compound; space group; system; functional; avg. 1NN radial relaxation around the defect (+ outward, − inward) [Å]; largest host-atom relaxation distance [Å]
PdNiIn2; Fm-3m; neutral Pd-on-Ni antisite defect (PdNi), supercell of 32 atoms; DFT (r2SCAN); 0.042; 0.042
rock-salt KCl; Fm-3m; neutral vacant K site (VK), supercell of 32 atoms; DFT (r2SCAN); 0.109; 0.109
BaZnGa; P6_3/mmc; neutral vacant Zn site (VZn), supercell of 24 atoms; DFT (r2SCAN); 0.325; 0.325
Sr2MgIr3Sb4; P-4m2; neutral vacant Sb site (VSb) (site 1 of 3), supercell of 30 atoms; DFT (r2SCAN); 0.052; 0.125
PtSeTe; P3m1; neutral vacant Se site (VSe) (site 2 of 4), supercell of 36 atoms; r2SCAN+rVV10; 0.004; 0.182
HfSnSSe3; P3m1; neutral vacant Se site (VSe) (site 1 of 6), supercell of 36 atoms; r2SCAN+D3(BJ); 0.043; 0.592
HfNbRh6; P4/mmm; neutral vacant Rh site (VRh) (site 2 of 2), supercell of 32 atoms; DFT (r2SCAN); -0.020; 0.081
HfCoAl5; P4/mmm; neutral vacant Co site (VCo), supercell of 28 atoms; DFT (r2SCAN); -0.019; 0.032
Si2CGe; Pmc21; neutral Ge-on-Si antisite (site 3 of 4), 32-atom cell; DFT (r2SCAN); 0.064; 0.066
La2RhAl4Ge2; C2/m; neutral vacant Ge site (VGe), supercell of 36 atoms; DFT (r2SCAN); 0.009; 0.079
PtZn2Al; P6_3/mmc; neutral Pt-on-Zn antisite defect (PtZn), supercell of 32 atoms; DFT (r2SCAN); -0.039; 0.286
Sn3Ge3Se2Te4; P1; neutral vacant Te site (VTe) (site 3 of 4), supercell of 24 atoms; r2SCAN+rVV10; -0.120; 0.827